a single S adatom on Au(100) by r2SCAN+rVV10 → shortest adatom–Au bond length at the global-minimum site 2.50 Å, elevation above the unadsorbed surface's outermost atom at the energetically lowest site 1.35 Å, Bader charge at the preferred adsorption site -0.37 e, abs(ms) of the adatom from Hirshfeld partitioning, lowest-energy adsorption site 0.00 μ_B